First-principles data

r²SCAN ΔSCF on r²SCAN+rVV10 geometries predicts that an O atom (in CH3AlClO3; bonded to O and Al; accepting an H bond from O) of the adsorbed product of the step O-AlMeCl* + O3 → O-AlCl(OOOMe)* (earlier: AlMe2Cl monomer binds at O-H and loses Me as CH4) on hydroxylated α-Al2O3(0001) surface with 15.3 bridging OH groups per nm² (surface coverage 0.73 nm⁻²) (remark: its lab check passed, but had no case like this; the product may have lower forms) has an O 1s initial-state shift vs. the substrate line of 1.72 eV.

r²SCAN ΔSCF on r²SCAN+rVV10 geometries gives an O atom (bonded to C, and to 2 Hf of the surface) of intact adsorbed CoCp(CO)2 on bare monoclinic HfO2(001) (coverage 0.95 per nm²) (remark: its lab check passed, but had no case like this; the surface is metastable, as it has a lower form; a bond of the surface opens) an O 1s initial-state shift vs. the substrate line of 1.14 eV.